When gold deposited at 0.1 monolayers per second on the (100) surface of palladium held at 350 K and +2% strain is calculated with DFT-PBE, the terrace barrier is 0.633 eV and the descent barrier is 0.529 eV.
We ran VASP (PBE) on Ag on Pd(100) at +2% strain, at 272 K and 0.1 ML/s and found that its terrace barrier is 0.507 eV, its descent barrier is 0.491 eV, its log10 of the islands per cm² is 12.92, its seed left bare at 1 ML is 19.1 % and its atoms swapped into the seed is 0.0 %.
When Pd on Pd(100), at 445 K and 0.01 ML/s is calculated with VASP (PBE), the terrace barrier is 0.737 eV, the log10 of the islands per cm² is 12.08, the seed left bare at 1 ML is 24.5 % and the atoms swapped into the seed is 0.0 %.
When Pd on Rh(100), at 570 K and 70 ML/s is calculated with DFT-PBE, the terrace barrier is 0.725 eV.
When Rh/Rh(100) (T = 640 K, F = 3 ML/s) is calculated with DFT-PBE, the terrace barrier is 0.912 eV and the descent barrier is 1.21 eV.
When copper deposited at 0.001 monolayers per second on the (100) surface of palladium held at 289 K and −2% strain is calculated with DFT-PBE, the terrace barrier is 0.634 eV and the descent barrier is 0.487 eV.
When Cu-on-Cu(100) growth (strain +2%, substrate temperature 400 K, deposition rate 0.05 ML/s) is calculated with VASP (PBE), the terrace barrier is 0.575 eV, the descent barrier is 0.671 eV, the log10 of the islands per cm² is 12.09, the seed left bare at 1 ML is 10.9 % and the atoms swapped into the seed is 0.0 %.
We ran DFT-PBE on Cu on the Rh(100) seed (0.001 ML/s deposition at 280 K) and found that its terrace barrier is 0.592 eV and its descent barrier is 0.484 eV.